Calculations on Na<sub>3</sub>Sc<sub>3</sub>GeO<sub>8</sub> (R-3m, rhombohedral) with DFT-r2SCAN yield an effective mass of holes in the a–b plane of 2.9 m_0 and a hole mass parallel to the c-axis of 4.8 m_0.